{"formula": "Co1 Mn1 Rh1 Si1", "sg": "F-43m", "case": "(001) plane strained biaxially by -3%", "xc": "LDA", "orbital part of the moment on the most strongly magnetic element [Bohr magnetons]": 0.035}